Within r2SCAN meta-GGA, sodium tetrafluoroberyllate (space group I4/m) is found to have a density of 1.65 g/cm³, an energy above competing phases of 99 meV/atom and a cohesive energy of 4.51 eV/atom. Experimentally, Na2BeF4 (orthorhombic, Pnma) has a density of 2.47 g/cm³ (298 K).

Within r2SCAN+rVV10, LiScSe2 (space group R-3m) is found to have a density of 4.29 g/cm³, an energy above competing phases of -70 meV/atom and a cohesive energy of 4.65 eV/atom.